Compound; Space group; Case; lab value; Functional; Remark; Result
Mg4GeSiO8; F-43m; -; -; PBE; -; volume 10 Å³/atom
LiYCu4; F-43m; -1.5% uniaxial strain along [110]; -; MACE-MPA-0 (machine-learned potential); -; volume 16 Å³/atom
trigonal intermetallic MoRu2Ir2Al4; No. 156; ε_[0001] = -1.5%, uniaxial; -; PBEsol; -; "density of states within about 0.2 eV of the Fermi level 0.782 states/eV per atom; energy relative to the unstrained cell 1.135 meV/atom; uniaxial stress, positive in tension -1.103 GPa"
tetragonal intermetallic Re2Pb; No. 139; -; -; PBE; without LO-TO splitting; highest zone-center phonon 213 cm-1
tetragonal intermetallic TiRuIrAl; No. 99; ε_[110] = -1%, uniaxial; -; PET-OMat-S (machine-learned potential); without LO-TO splitting; highest zone-center phonon 398 cm-1
trigonal sodium iron oxide (NaFe2O3); No. 164; ε_[1-100] = +1.5%, uniaxial; -; PBE; "not the ground state; doubtful"; "density of states within about 0.2 eV of the Fermi level 0.350 states/eV per atom; spin polarisation near the Fermi level -97.15 %"
Cd3SSe2; R3; +2% biaxial strain in the (0001) plane; -; r2SCAN; -; "lattice constant a 7.565 Å; lattice constant c 20.56 Å; density 5.155 g/cm³; mean distance to the nearest neighbour 2.611 Å; shortest distance from Se to its first shell of neighbours 2.654 Å; longest distance from Se to its first shell of neighbours 2.696 Å"
FeOCl; P2/c; -; FeOCl (Pmmn): density 3.606 g/cm³ (single crystal, X-ray density); rVV10; -; "lattice constant a 3.410 Å; lattice constant b 7.797 Å; lattice constant c 4.958 Å; density 3.663 g/cm³; mean distance to the nearest neighbour 2.064 Å; β of the conventional cell 132.5 °"
Al4TeSeS2; -; atomically thin sheet; -; WC; doubtful; electron affinity 3.8 eV
SnPtSe4; -; sheet; -; rVV10; -; electron affinity 4.7 eV
Cd3Zn5S8; P3m1; +3% uniaxial strain along [1-100], other dimensions held; -; PBEsol; -; "energy relative to the unstrained cell 5.320 meV/atom; uniaxial stress, positive in tension 2.921 GPa"
ScGaN2; P-6m2; on the lattice of ScAlN2; -; SCAN; -; calculated smallest direct gap 1.016 eV
K2ZnF2Cl2; I4/mmm; -; -; PBE0@PBE; -; calculated band gap 6.2 eV
wurtzite GaSb; -; -0.5% biaxial strain parallel to (0001); -; vdW-DF-C09; -; volume 29 Å³/atom
tetragonal lithium lanthanum tungsten oxide (LiLaW2O8); No. 82; -3% biaxial strain parallel to (001); -; PET-OMAD-S (machine-learned potential); -; "energy relative to the unstrained cell 10.45 meV/atom; mean in-plane stress, positive in tension -4.646 GPa"
rhombohedral gallium lutetium oxide (Ga3LuO6); No. 146; -; -; PBE; -; calculated band gap 2.7 eV